Si(100)-(2×1) with every dimer capped by one NH2 and one H, the NH2 groups aligned on one side of the row, surface Si atom (bonded to 3 Si, and to Cl of the adsorbate; 1.7 Å below the adsorbate-free surface's top heavy atom) beside reacted SiH2Cl2 (split into ClH4NSi (with NH2 from the slab, with no bond to the surface) and Cl (on Si)), coverage 0.85 × 10¹⁴ cm⁻²; HSE06 ΔSCF on r2SCAN+rVV10 geometries (remark: its lab check passed, but had no case like this; other products may be lower); Si 2p3/2 core ionization energy (relative to the vacuum level of the surface with no adsorbate, calibrated using one experimental peak): 104.44 eV; ΔEB(Si 2p3/2) relative to the substrate line: 1.09 eV
amorphous SiO2 surface at a coverage of 4.1 OH per nm², Si atom (in C4H10O2Si; bonded to 2 O, and to 2 O of the surface) of the adsorbed product of the step O-H* + O-Si(OEt)3* → (O)2Si(OEt)2* + EtOH (earlier: Si(OEt)4 binds at O-H and loses OEt as EtOH), coverage 0.69 × 10¹⁴ cm⁻²; HSE06 ΔSCF on r2SCAN+rVV10 geometries (remark: its lab check passed, but had no case like this; one small patch, and a learned potential made the glass; the surface is metastable, as it has a lower form; the product may have lower forms); Si 2p3/2 core ionization energy (relative to the vacuum level of the surface with no adsorbate, calibrated using one experimental peak): 108.65 eV; ΔEB(Si 2p3/2) relative to the substrate line: -0.26 eV